DFT results

According to DFT-r2SCAN, monoclinic Cs6Cr2O7 (P21/c, no. 14) has a mean spins with what they induce (Cr) of 1.92 μB. According to r2SCAN+U+rVV10, monoclinic FeF6 (C2/c, no. 15) has a mean spins with what they induce (Fe) of 4 μB.